[DFT (r2SCAN)] NaYRuH6 (No. 216): ρ = 4.25 g/cm3, decomposition energy ΔEd (compound minus competing phases) = -109 meV/atom, crystal binding energy relative to isolated atoms = 3.43 eV per atom
[r2SCAN with independent particles and HSE06's gap, where absorption reaches 1 per μm] NaNbI2Cl6 (No. 2), gap: HSE06, wavelength: 620, thickness: 500: photon energy at which the absorption coefficient reaches 1 μm⁻¹ = 1.80 eV
[DFT (r2SCAN)] AuSb8 (No. 164): formation energy from the elements = 0.0 eV per atom
[PBEsol, at 300 K with vibrations] TbRu2CP (Cmcm): finite-temperature volume V at room temperature (DFT-PBEsol, vibrations included) = 14.43 Å^3/atom